Simulation summary

Task: estimate the B2GP-PLYP-D3(BJ)//ωB97X-D3(BJ) result for the gas-phase dissociative ionization e⁻ + Ti(SiMe3)(OMe)3 → Ti(OMe)3 + SiMe3⁺ + 2 e⁻ (remark: not checked against measurements).
Answer: thermochemical threshold at 0 K 8.34 eV

Task: estimate the r2SCAN+rVV10 result for monoclinic HfO₂ (P21/c) alloyed with Al and W at 12.5% and 6.25% of the metal sites, respectively (relaxed lattice parameters and positions (zero stress), one Hf₂₆Al₄W₂O₆₄ SQS, no configurational averaging) (remark: not checked against measurements).
Answer: VRH bulk modulus 210 GPa and Hill-averaged shear modulus 89 GPa